NbV2S (space group I-42m) / r²SCAN / density: 6.78 g/cm^3 / signed distance to the hull of all other phases (positive above): 127 meV atom⁻¹ / cohesive energy per atom: 5.24 eV atom⁻¹ / DOS at E_F: 0.61 per eV per atom
TlY2CuS4 (space group Cmcm) / HSE06 with independent particles, at long wavelengths / static birefringence Δn (HSE06, IPA): 0.034 / long-wavelength refractive index (HSE06-IPA): 2.51
CuZr (space group Cm) / r²SCAN / E_form: -0.1 eV atom⁻¹
Os3Y2B5(100) surface (space group C2) / r²SCAN / work function φ: 3.3 eV
Fe13Rh3 (space group P4/mmm), (210) surface / r²SCAN / surface energy: 2.5 J m-2
Co3Te8(02-21) surface (space group R-3) / r²SCAN+rVV10 / surface energy: 0.7 J m-2
Al2TbGe2 (space group P-3m1) / r²SCAN+rVV10 / E_form: -0.5 eV atom⁻¹
SnBa4Sb (space group I4mm) / r²SCAN / compression modulus: 23 GPa